First-principles data

BaSrCaMoO6 (F-43m, no. 216), (111) face | r²SCAN (remark: perhaps lowered by a distortion) | γ_surf 1.10 J m-2
RaPd3P2 (C2/m, no. 12), (20-1) face | r²SCAN | γ_surf 0.76 J m-2
Ba4FeNbO8 (P21/c), (101) surface | r2SCAN+U | γ_surf 0.69 J m-2
Ca3Bi2O (Cmcm, no. 63), (150) face | r2SCAN+rVV10 | γ_surf 0.63 J m-2
TaW3 (Fm-3m, no. 225), (111) face | r²SCAN | γ_surf 3.81 J m-2
C15 CaPt2 (Fd-3m), (311) surface | r²SCAN | γ_surf 1.42 J m-2
Sr2NiRh2 (Cmce), (021) surface | GGA-PBEsol | γ_surf 0.94 J m-2
Co2Ga3 (P-3m1, no. 164), (01-11) face | r²SCAN | γ_surf 1.41 J m-2
GaPSe2S2 (P222), (001) surface | r²SCAN | γ_surf 0.03 J m-2
Zn2Si2AsP3 (C2), (11-1) surface | r2SCAN+rVV10 | γ_surf 1.07 J m-2
CaRu2Ga3 (Cmcm, no. 63), (110) face | r²SCAN | γ_surf 1.42 J m-2
aluminate sodalite Ca4Al6O12Te, (321) face | r²SCAN (remark: may be polar) | γ_surf 1.35 J m-2
MnAl3 (P42/mnm, no. 136), (201) face | r²SCAN | γ_surf 1.53 J m-2
15R-ZnS, (11-20) face | r2SCAN+rVV10 | γ_surf 0.65 J m-2
LaBi2O4Cl (P4/mmm), (001) surface | r²SCAN (remark: may be polar) | γ_surf 0.98 J m-2
monoclinic NiWO4, (11-1) face | r2SCAN+U | γ_surf 0.92 J m-2
Fe3Ir2 (C2/m, no. 12), (001) face | r²SCAN | γ_surf 2.67 J m-2
LiCaN (Pnma), (101) surface | r²SCAN | γ_surf 0.96 J m-2
CsCoAlF6 (Imma, no. 74), (211) face | r²SCAN (remark: may be polar) | γ_surf 0.66 J m-2
AlSiCN (Pmn21, no. 31), (010) face | r²SCAN | γ_surf 2.34 J m-2
HfMn2Ga5 (I4/mmm), (116) surface | r²SCAN | γ_surf 1.23 J m-2
PbNdO (P4/nmm), (103) surface | r2SCAN+rVV10 | γ_surf 1.05 J m-2
BiIn2Se4I (Pnma, no. 62), (102) face | r2SCAN+rVV10 (remark: perhaps lowered by a distortion) | γ_surf 0.29 J m-2
CuAlTe2 (I-42d), (110) surface | r2SCAN+rVV10 | γ_surf 0.52 J m-2